First-principles data

crystal  method  remark  helper's saddle-point energy on nitride [eV]
HF with trifluoroacetic acid, 135 °C, 20000 Pa  B3LYP-D3(BJ)  the pressure is the additive's, beside 1,000 Pa of HF  -0.46